Calculated properties

polar orthorhombic (Pca21) Hf0.5Zr0.5O2 with Al on 6.25% of the cation sites, Ge on 3.12% of the cation sites and compensating vacancies on 1.56% of the O sites, stress-free, one quasi-random Zr15Hf14Al2GeO63 cell, uniform polarization reversal with the polar and spacer layers swapping roles / r2SCAN (remark: not checked against measurements) / barrier height for polarization switching 27.3 meV per formula unit / end-point energy difference of the switching path (final minus initial) at fixed dopant arrangement 17.1 meV per formula unit / ½ΔP on switching, c-axis component 33.8 μC cm⁻²
polar orthorhombic Pca2_1 phase of HfO2 with 12.5% of its cations replaced by Al clustered on neighbouring sites and 3.12% of its O sites vacant for charge compensation, polarization flipped uniformly in a stress-free Hf28Al4O62 cell, Pbcm route with oxygen moving to the other side of the cation planes / PBEsol (remark: not checked against measurements) / barrier height for polarization switching 168.1 meV per formula unit / end-point energy difference of the switching path (final minus initial) at fixed dopant arrangement 43.9 meV per formula unit / ½ΔP on switching, c-axis component 82.4 μC cm⁻²
In-doped wurtzite AlN with In on 25% of cation sites, stress-free, one Al36In12N48 SQS, most favourable unconstrained ferroelectric reversal path identified in a cell of 48 f.u. / r2SCAN+rVV10 (remark: not checked against measurements) / barrier height for polarization switching 97.2 meV per formula unit
polar o-Hf0.5Zr0.5O2 with 6.25% of the cations replaced by La and 1.56% of the O sites left vacant as compensation, no applied stress, one quasirandom Hf15Zr15La2O63 supercell, single-domain homogeneous reversal by way of the T phase (P4_2/nmc) / LDA (remark: not checked against measurements; the tetragonal structure is distorted) / barrier height for polarization switching 50.6 meV per formula unit / end-point energy difference of the switching path (final minus initial) at fixed dopant arrangement 39.7 meV per formula unit / ½ΔP on switching, c-axis component 49.2 μC cm⁻²
Pca2₁ Hf0.5Zr0.5O2, (111) film, in-plane biaxial strain +3%, a single quasi-random Hf16Zr16O64 configuration, best (lowest) unconstrained path found for reversing P in 32 f.u. / r2SCAN+rVV10 (remark: not checked against measurements) / barrier height for polarization switching 23.6 meV per formula unit
Ca and Zr co-doped wurtzite GaN (25% and 25% of cation sites, respectively), stress-free, one Ga24Ca12Zr12N48 SQS, most favourable unconstrained ferroelectric reversal path identified in a cell of 48 f.u. / HSE06 on r2SCAN+rVV10 geometries (remark: not checked against measurements) / barrier height for polarization switching 40.0 meV per formula unit
polar o-HfO2 with 3.12% of the cations replaced by Ca and 1.56% of the O sites left vacant as compensation, (111) film, +2% biaxial strain, Hf31CaO63 SQS cell, homogeneous polarization switching via the tetragonal phase / LDA (remark: not checked against measurements; the tetragonal structure is no minimum here, so the path may pass by others) / barrier height for polarization switching 43.7 meV per formula unit / end-point energy difference of the switching path (final minus initial) at fixed dopant arrangement 9.9 meV per formula unit / ½ΔP on switching, c-axis component 47.6 μC cm⁻²
B-doped wurtzite Al0.67Sc0.33N with B on 12.5% of cation sites, stress-free, single Al26Sc16B6N48 special quasirandom structure, collective polarization reversal through the hexagonal-BN-like intermediate / HSE06 on r2SCAN+rVV10 geometries (remark: not checked against measurements) / barrier height for polarization switching 169.7 meV per formula unit